{"compound": "amorphous multicomponent oxide with In, Ga and Zn cations in a mole ratio of 1:3:2", "system": "O atom (neighbours Ga at 1.86 Å (which has 3 O), Ga at 1.91 Å (4 O), In at 2.11 Å (5 O); 2.32 Å from the defect) at an O vacancy (charge +1; the missing O was bonded to 1 In, 1 Ga and 1 Zn; nearest metals Ga at 1.7 Å, Zn at 2.0 Å, In at 2.5 Å, Ga at 3.1 Å and In at 3.5 Å)", "method": "r²SCAN", "remark": "a learned potential made the glass; this form is never the stable one in HSE06", "net s spin on the atom (in its PAW sphere) [electrons]": 0.008, "net p spin on the atom (in its PAW sphere) [electrons]": 0.046}
{"compound": "beta-Si3N4", "system": "Al_i, charge state +3, free-carrier scattering neglected, defect concentration 1 × 10²⁰ cm⁻³", "method": "PBEsol (partly with r2SCAN force constants) + T-matrix and Boltzmann transport", "remark": "the same calculation in r2SCAN missed its lab check on dopants that give free carriers; the defect's scattering is probably a little low; this method makes the pure crystal's conductivity far too high", "mean phonon-defect scattering rate from the force-constant change alone (2 THz) [ns⁻¹]": 0.64, "mean phonon-defect scattering rate from the force-constant change alone (3 THz) [ns⁻¹]": 5.3, "mean phonon-defect scattering rate from the force-constant change alone (4 THz) [ns⁻¹]": 8.2, "mean phonon-defect scattering rate from the force-constant change alone (6 THz) [ns⁻¹]": 100, "mean phonon-defect scattering rate from the force-constant change alone (8 THz) [ns⁻¹]": 100, "mean phonon-defect scattering rate from the force-constant change alone (12 THz) [ns⁻¹]": 110}
{"compound": "alpha-quartz SiO2", "space_group": "P3221", "system": "Re on Si's site, net spin 4 μB at charge -1 and 3 μB at charge -2, in a metastable form at charge -1", "method": "DD-r2SCAN", "remark": "a lower electronic state was found; one vibration describes it poorly; such values missed their lab check", "Huang Rhys factor (charge -1, from the geometry of charge -2)": 96, "effective phonon energy (charge -1, along the -1/-2 configuration coordinate) [meV]": 36, "Huang Rhys factor (charge -2, from the geometry of charge -1)": 53, "effective phonon energy (charge -2, along the -1/-2 configuration coordinate) [meV]": 44, "emission width at 0 K (hole capture at charge -2) [eV]": 0.53}
{"compound": "gas-phase protolysis Ti(N(CH3)2)4 + N2H4 → Ti(N(CH3)2)3(NH2NH) + HN(CH3)2", "method": "ωB97M-V//ωB97X-D3(BJ)", "remark": "this method missed its lab check on activation energies", "activation enthalpy at 298 K (from separated reactants, singlet path) [kJ/mol]": 30.2}
{"compound": "rhombohedral AlLaO3", "space_group": "No. 167", "system": "copper diffusing interstitially, path: the lowest for long-range travel, charge +1", "method": "r²SCAN", "remark": "rough, as the host's stress is far from linear; a rival form or path lies close; an unconfirmed saddle; it may have changed its form; not checked against measurements", "migration barrier at -1% strain under uniaxial stress along [100] in the most favourable orientation [eV]": 1.171, "migration barrier at +1% strain under uniaxial stress along [100] in the most favourable orientation [eV]": 1.174}
{"compound": "a-Al2O3 with an OH site density of 7.2 sites/nm²", "system": "reaction MoCl5 → MoCl4* + Cl* at a full inhibitor layer of benzenethiol (bound by PhSH + OH* → C6H5S* + H2O; 2.7 per nm²), less one molecule per cell,, supercell area of 1.11 nm²", "method": "rev-vdW-DF2//r2SCAN+rVV10", "remark": "not checked against measurements; one patch of a glass that a learned potential made; the slab has a lower form", "transition-state energy (relative to the separated reactants) [eV]": -0.67, "activation barrier (from the adsorbed state) [eV]": 0.88, "shift of the transition-state energy by the inhibitor (inhibited less uninhibited surface, each at its best site) [eV]": 0.74, "reaction energy (from the separated reactants to the adsorbed products) [eV]": -0.97}
{"compound": "wurtzite ZnO", "space_group": "P63mc", "system": "Y on Zn's site, charge +1, atom: Zn with 4 O at 1.94 to 2.01 Å, 3.2 Å from the defect", "method": "PBEsol ΔSCF on r2SCAN geometries", "remark": "such values missed their lab check, which had only other elements", "core-level Zn 2p binding-energy shift (relative to the perfect crystal) [eV]": 0.50}
{"compound": "a-HfO2 with an OH site density of 6.7 sites/nm²", "system": "reaction SiMe(NMe2)3 → SiMe(NMe2)2* + NMe2* (SiMe(NMe2)3 = tris(dimethylamino)(methyl)silane), supercell area of 1.19 nm²", "method": "ωB97M-V//r2SCAN+rVV10", "remark": "not checked against measurements; one patch of a glass that a learned potential made; other bonds change too", "reaction energy (from the separated reactants to the adsorbed products) [eV]": -0.99}
{"compound": "polar orthorhombic (Pca21) Hf0.75Zr0.25O2 with La on 6.25% of the cation sites and compensating vacancies on 1.56% of the O sites", "system": "σ = 0, Hf23Zr7La2O63 SQS (one configuration), monodomain, direction 1 = longest axis, direction 3 = +P defined from the fluorite structure", "method": "LDA", "remark": "not checked against measurements", "elastic constant C44 [GPa]": 88, "elastic constant C55 [GPa]": 87, "elastic constant C66 [GPa]": 120}
{"compound": "PbSc3C", "space_group": "No. 221", "system": "cell and coordinates from the r²SCAN meta-GGA", "method": "r2SCAN+SOC + Boltzmann transport with a constant mean free path", "remark": "not checked against measurements", "transverse orbital magnetoresistance Δρ/ρ (averaged over three axes, with field times mean free path at 100 T nm) [%]": 0.17, "transverse orbital magnetoresistance Δρ/ρ (averaged over three axes, with field times mean free path at 1000 T nm) [%]": 11, "longitudinal orbital magnetoresistance Δρ/ρ (averaged over three axes, with field times mean free path at 100 T nm) [%]": 0.031, "longitudinal orbital magnetoresistance Δρ/ρ (averaged over three axes, with field times mean free path at 1000 T nm) [%]": 1.1}
{"compound": "interstitial H near the SiO2/4H-SiC interfaces on both polar faces", "system": "1.5 Å into the amorphous SiO2 from interface 2, the C face, (000-1), of 4H-SiC against SiO2, bonded to 2 O at charge +1, bonded to 1 O at charge -1", "method": "HISS", "remark": "one site in one model; includes a wider rearrangement of the stack; the H stays a proton, with its electrons on the stack's own atoms; not converged with the cell's size; its depth differs with its charge; the same calculation in HSE06 missed its lab check", "effective correlation energy U (charge 0) [eV]": -0.53}
{"compound": "amorphous Ga-Zn-O with Ga:Zn = 2:1", "system": "O atom (bonded to 3 Ga and 1 Zn; to 2 Ga and 1 Zn without the defect; 2.08 Å from the defect) at an O vacancy holding two H (charge +2; as one H on metal and a hydroxyl; the missing O was bonded to 3 Ga; nearest metals Ga at 1.6 Å, Ga at 2.0 Å, Ga at 2.3 Å, Zn at 3.1 Å and Ga at 3.2 Å)", "method": "r²SCAN", "remark": "not checked against measurements; a learned potential made the glass; without the cell's charged background, about 0.2 eV higher per unit of positive charge; with the core hole its sign may differ", "initial-state O 1s binding-energy shift (relative to its element's mean in the defect-free film) [eV]": 0.98, "initial-state O 1s binding-energy shift (relative to the same atom without the defect) [eV]": 1.30}